Computed values

compound & system & theory & remark & result \\
\hline
indium gallium oxide (amorphous, 1 In per 2 Ga) & O atom (neighbours Ga at 1.90 Å (which has 4 O), In at 2.08 Å (7 O), In at 2.25 Å (6 O), In at 2.28 Å (6 O)), melt-quench model no. 7, without defects, 1 eV smearing, energy calibration from the experimental ZnO peak position & r²SCAN with a full core hole & such values missed their lab check; a learned potential made the glass & O K-edge onset energy (σ = 0.25 Mb) 532.65 eV; O K-edge XAS centroid (528–548 eV) 538.30 eV; position of the 1st of 2 absorption peaks at the O K edge 534.2 eV; O K-edge photoabsorption peak location (no. 2 of 2) 537.3 eV \\
indium zinc oxide (amorphous, 1 In per 5 Zn) & O atom (neighbours Zn at 1.90 Å (which has 3 O), Zn at 1.98 Å (4 O), Zn at 2.02 Å (4 O), In at 2.44 Å (6 O); 2.45 Å from the defect) at an O vacancy (charge +2; the missing O was bonded to 4 Zn; nearest metals Zn at 2.0 Å, Zn at 2.1 Å, Zn at 2.3 Å, Zn at 2.5 Å and Zn at 3.3 Å), spectral broadening 1 eV, measured ZnO peak used as the energy calibration standard & r²SCAN with half a core hole & such values missed their lab check; a learned potential made the glass; includes a lasting rearrangement of the glass & O K-edge onset energy (σ = 0.25 Mb) 531.06 eV; O K-edge XAS centroid (528–548 eV) 538.40 eV; position of the 1st of 2 absorption peaks at the O K edge 534.8 eV; O K-edge photoabsorption peak location (no. 2 of 2) 537.7 eV \\
low-density amorphous structure of InGaZnO$_4$ at 5.53 grams per cubic centimetre & O atom (neighbours Ga at 1.86 Å (which has 4 O), Zn at 1.88 Å (4 O), Zn at 1.98 Å (4 O)), melt-quench model no. 5, without defects, 1 eV smearing, energy calibration from the experimental ZnO peak position & LAK with a full core hole on r²SCAN geometries & such values missed their lab check; a learned potential made the glass & O K-edge onset energy (σ = 0.25 Mb) 532.00 eV; O K-edge XAS centroid (528–548 eV) 538.64 eV; position of the 1st of 4 absorption peaks at the O K edge 534.0 eV; O K-edge photoabsorption peak location (no. 2 of 4) 536.0 eV; energy of the 3rd of 4 peaks in the O K-edge XAS spectrum 539.3 eV; position of the 4th of 4 absorption peaks at the O K edge 544.5 eV \\
amorphous InGaZnO_x (In/Ga/Zn molar ratio 2/3/1) & O atom (neighbours Ga at 1.95 Å (which has 5 O), In at 2.18 Å (6 O), In at 2.18 Å (6 O), In at 2.32 Å (5 O)), melt-quench model no. 4, without defects, 1 eV smearing, energy calibration from the experimental ZnO peak position & r²SCAN with a full core hole & such values missed their lab check; a learned potential made the glass & O K-edge onset energy (σ = 0.25 Mb) 531.85 eV; O K-edge XAS centroid (528–548 eV) 538.54 eV; position of the 1st of 3 absorption peaks at the O K edge 533.3 eV; O K-edge photoabsorption peak location (no. 2 of 3) 539.1 eV; energy of the 3rd of 3 peaks in the O K-edge XAS spectrum 544.5 eV \\
gallium zinc oxide (amorphous, 5 Ga per 1 Zn) & mean spectrum of 64 random O atoms, defects: none, broadening: 1 eV, energy calibration: ZnO peak (expt.) & r²SCAN with a full core hole & such values missed their lab check; a learned potential made the glass & O K-edge onset energy (σ = 0.25 Mb) 532.69 eV; O K-edge XAS centroid (528–548 eV) 538.85 eV; energy of the sole O K-edge XANES peak 534.7 eV \\